With PET-MAD-S 1.6 (machine-learned potential), we obtain for LaCdPS in R-3m, #166 a volume of 25 Å³ per atom.